Calculated properties

| formula | case | method | remark | result |
|---|---|---|---|---|
| amorphous SiO2 with 4.1 OH groups/nm² | C atom (in a molecule with no bond to the surface; bonded to H, N and 2 C; one of 2 alike) of intact adsorbed SiH3(NiPr2), coverage 0.69 per nm² | r2SCAN ΔSCF on r2SCAN+rVV10 geometries | not checked against measurements; one small patch, and a learned potential made the glass; the surface is metastable, as it has a lower form; at best metastable, as a reacted form is lower | core-level C 1s binding-energy shift (relative to C bonded to H, N and 2 C in gaseous SiH3(NiPr2)) 0.14 eV |
| (0001) surface of ruthenium with every fcc hollow occupied by one hydrogen atom | C atom (in C12H33HfN4, which has no bond to the surface; bonded to 3 H and N; C-N 1.46 Å) of reacted Hf(NEtMe)4 (turned into C12H33HfN4 (with H from the slab, with no bond to the surface)), coverage 0.63 per nm² | PBEsol ΔSCF on r2SCAN+rVV10 geometries | not checked against measurements; other products may be lower; the hole is probably overscreened in this small cell | core-level C 1s binding-energy shift (relative to C bonded to 3 H and N in gaseous Hf(NEtMe)4, a mean over 4 such atoms, after adding the adsorbate-free surface's work function) 0.04 eV |